First-principles data

Q: What does GAM give for Ba2Ag4Sn3P in P-4m2 (+4.5% shear strain between [110] and [001])?
A: The D(E) averaged from about 0.2 eV below to about 0.2 eV above E$_{F}$ is 0.480 states/eV per atom.

Q: What does TM give for CoNi5 in P-62m (+2% biaxial strain in the (0001) plane)?
A: The D(E) averaged from about 0.2 eV below to about 0.2 eV above E$_{F}$ is 1.528 states/eV per atom, the spin polarization near the Fermi level is -79.47 % and the largest local magnetic moment (spin contribution) is 1.880 μB.

Q: What does HSE give for tetragonal Ga1 Sr3 in P4/mmm?
A: The D(E) averaged from about 0.2 eV below to about 0.2 eV above E$_{F}$ is 0.604 states/eV per atom and the mean Fermi velocity ⟨v$_{F}$⟩ is 4.130 10⁵ m/s.

Task: estimate the GGA-PBEsol result for hexagonal Co1 Pd6 Ta1 in P$\bar{6}$m2 (constrained to the TaNbPd$_{6}$ lattice).
Answer: D(E) averaged from about 0.2 eV below to about 0.2 eV above E$_{F}$ 0.843 states/eV per atom, spin polarization near the Fermi level -55.31 % and largest local magnetic moment (spin contribution) 2.138 μB

Task: estimate the HSE12s result for trigonal C4 Mo1 Si2 Ta1 in P3m1 (at 6 GPa).
Answer: D(E) averaged from about 0.2 eV below to about 0.2 eV above E$_{F}$ 0.301 states/eV per atom

Q: What does revTPSS give for BaAuSn3 in I4mm (-3% biaxial strain in the (001) plane)?
A: The D(E) averaged from about 0.2 eV below to about 0.2 eV above E$_{F}$ is 0.245 states/eV per atom.

Q: What does WC give for cubic B1 Pt6 Y2 in Fm$\bar{3}$m?
A: The D(E) averaged from about 0.2 eV below to about 0.2 eV above E$_{F}$ is 0.638 states/eV per atom.

Task: estimate the GGA-PBEsol result for Pt3NiZn in Cmcm (spins alternating (001) planes).
Answer: D(E) averaged from about 0.2 eV below to about 0.2 eV above E$_{F}$ 1.011 states/eV per atom, largest local magnetic moment (spin contribution) 0.433 μB and ΔE relative to the ferromagnetic (FM) start 11.07 meV per Ni atom

Task: estimate the SCAN+rVV10 result for cubic Ba1 Ni1 O6 Sb1 Sr1 in F$\bar{4}$3m ((001) in-plane biaxial strain of -2%).
Answer: D(E) averaged from about 0.2 eV below to about 0.2 eV above E$_{F}$ 0.174 states/eV per atom

Task: estimate the GGA-PBEsol result for Ge9Sn in I-4.
Answer: D(E) averaged from about 0.2 eV below to about 0.2 eV above E$_{F}$ 0.018 states/eV per atom

Q: What does r²SCAN give for monoclinic S3 W2 in P2$_{1}$/m?
A: The D(E) averaged from about 0.2 eV below to about 0.2 eV above E$_{F}$ is 0.318 states/eV per atom.

Task: estimate the HSE result for Zr4PbCdC2 in P-6m2.
Answer: D(E) averaged from about 0.2 eV below to about 0.2 eV above E$_{F}$ 0.262 states/eV per atom